With r2SCAN+rVV10 shifted to the HSE06 gap, we obtain for C3H3CuN2 (space group P21/c) a refractive index at long wavelengths of 1.76, an electronic permittivity of 3.10, a refractive index at 589 nm of 1.81, a birefringence at long wavelengths of 0.196, a birefringence at 589 nm of 0.201 and a Abbe number of 20.